Calculated properties

V5Ru2Fe (I4/mmm), (100) surface plane, 6.2 Å thick film by HISS -> work function φ 4.78 eV
La2Rh2Au (P2/m) by r2SCAN meta-GGA -> mean atomic volume 23.2 A^3/atom
UN2 (Fm-3m), (111) surface, 9.0 Å film by r2SCAN meta-GGA -> E_vac − E_VBM 5.64 eV
CeNiZn (P-62m), neutral Ni vacancy (6-fold site), 27-atom simulation cell, with respect to the elemental phases by r2SCAN meta-GGA -> defect formation energy 1.09 eV
TiTaO4 (P21/c) by DFT (PBEsol) -> density of states within about 0.4 eV of the Fermi energy 0.526 states/eV per atom, near-E_F spin polarization 35.56 %, maximum atom-resolved spin moment 0.419 μB
Co3Cu3Sn2 (Pmmm) by DFT (PBEsol) -> a 3.763 Å, b-axis lattice constant 3.791 Å, unit-cell parameter c 7.223 Å, D_calc 9.749 g/cm³, average nearest-neighbor distance ⟨d_NN⟩ 2.604 Å, average distance between Co and its 12 nearest neighbours 2.630 Å
CaScS2 (R-3m), Cd incorporated on the Ca sublattice, 1 in every 7 substituted by TPSS (remark: doubtful: it includes the strain energy of another functional's geometry) -> substitution energy 3.68 eV
Zn4As2Se (Cmcm), Ga incorporated on the Zn sublattice (4-fold site), 1 in every 16 substituted by DFT (PBEsol) -> a 6.511 Å, b-axis lattice constant 11.18 Å, unit-cell parameter c 8.013 Å, average bond length at the dopant site (4 nearest neighbors) 2.548 Å, relative change in volume per atom 0.634 %
SiO2 (I-42d), Cd incorporated on the Si sublattice, 1 in every 16 substituted by DFT-LDA (remark: doubtful: it includes the strain energy of another functional's geometry) -> substitution energy 11.16 eV
LaZrGe (I4/mmm) by DFT-LDA -> density of states within about 0.4 eV of the Fermi energy 1.267 states/eV per atom
UO3 (P212121), (100) surface, 5.2 Å film by HISS -> conduction band minimum below the vacuum level 4.32 eV
MgHfZrPd (P4mm), (110) surface plane, 6.9 Å thick film by HISS -> density of states within about 0.2 eV of the Fermi energy 0.670 states/eV per atom
Zr2Ta2AlC3 (P3m1) by r2SCAN meta-GGA -> density of states within about 0.4 eV of the Fermi energy 0.309 states/eV per atom
Ti3AlN2 MAX phase, neutral Al vacancy, supercell of 48 atoms by vdW-DF2 -> density of states within about 0.4 eV of the Fermi energy 0.581 states/eV per atom
HfNb5B4 (P4/m) by DFT (PBEsol) -> formation enthalpy -0.66 eV per atom
Sb4STe5, neutral Sb vacancy (next to 2 S and 4 Te) in a sheet, supercell of 40 atoms by DFT (PBEsol) -> work function φ 4.29 eV